{"formula": "orthorhombic TaW3S4Se4", "sg": "No. 25", "case": "Se-site Cl (next to 3 W), 1 in 8", "xc": "r2SCAN+D3(BJ)", "DOS within ~0.4 eV of EF [states/eV per atom]": 0.282}
{"formula": "rhombohedral SnGe", "sg": "No. 166", "case": "Sn-site Si (next to 4 Ge), 1 in 16", "xc": "AM05", "DOS within ~0.4 eV of EF [states/eV per atom]": 0.113}
{"formula": "purple plague (AuAl2)", "sg": "No. 225", "xc": "r2SCAN", "remark": "doubtful", "DOS within ~0.4 eV of EF [states/eV per atom]": 0.323}
{"formula": "orthorhombic CdPtSi", "sg": "No. 62", "xc": "LDA", "DOS within ~0.4 eV of EF [states/eV per atom]": 0.324}
{"formula": "hexagonal CuGe", "sg": "No. 194", "case": "neutral Ge vacancy, 32-atom cell", "xc": "HSE06", "DOS within ~0.4 eV of EF [states/eV per atom]": 0.271}
{"formula": "tetragonal La5InAl4", "sg": "No. 123", "case": "Al-site Pb (site 2 of 2), 1 in 16", "xc": "vdW-DF-cx", "DOS within ~0.4 eV of EF [states/eV per atom]": 0.620}
{"formula": "monoclinic Y4CuIn", "sg": "No. 11", "case": "Y-site Sr (12-fold site), 1 in 16", "xc": "r2SCAN+SOC", "DOS within ~0.4 eV of EF [states/eV per atom]": 0.872}
{"formula": "tetragonal W3Mo2Si10", "sg": "No. 139", "case": "Si-site Sb (site 2 of 5), 2.5% Sb", "xc": "PBEsol", "DOS within ~0.4 eV of EF [states/eV per atom]": 0.141}
{"formula": "tetragonal YMn2Al2C", "sg": "No. 123", "case": "C-site Ge, 1 in 4", "xc": "HSE06", "DOS within ~0.4 eV of EF [states/eV per atom]": 0.343, "spin polarization near EF [%]": -4.26, "net spin magnetic moment per cell [μB]": 23.63, "highest spin moment of any atom [μB]": 3.504}
{"formula": "trigonal Mg3HfCo8", "sg": "No. 156", "case": "neutral Mg on the Co site (site 3 of 4), 36-atom cell", "xc": "r2SCAN", "DOS within ~0.4 eV of EF [states/eV per atom]": 0.772, "spin polarization near EF [%]": -51.34, "net spin magnetic moment per cell [μB]": 33.75, "highest spin moment of any atom [μB]": 1.849}
{"formula": "rhombohedral Fe5Co3", "sg": "No. 166", "xc": "r2SCAN+rVV10", "DOS within ~0.4 eV of EF [states/eV per atom]": 0.320, "spin polarization near EF [%]": -15.04, "highest spin moment of any atom [μB]": 2.994}
{"formula": "tetragonal Ba2Rh", "sg": "No. 136", "xc": "HSE06", "DOS within ~0.4 eV of EF [states/eV per atom]": 0.719}
{"formula": "tetragonal Co3NiAg2Al6", "sg": "No. 107", "xc": "HISS", "DOS within ~0.4 eV of EF [states/eV per atom]": 0.201, "spin polarization near EF [%]": -15.38, "highest spin moment of any atom [μB]": 1.629}
{"formula": "cubic Ni7SiAl8", "sg": "No. 227", "case": "far pair", "xc": "LDA", "DOS within ~0.4 eV of EF [states/eV per atom]": 0.334}
{"formula": "tetragonal Y4Au3Zn", "sg": "No. 123", "xc": "rev-vdW-DF2", "DOS within ~0.4 eV of EF [states/eV per atom]": 0.719}
{"formula": "orthorhombic YSc2O4", "sg": "No. 63", "case": "neutral O vacancy (next to 4 Sc), 42-atom cell", "xc": "r2SCAN+D3(BJ)-ATM", "DOS within ~0.4 eV of EF [states/eV per atom]": 0.215}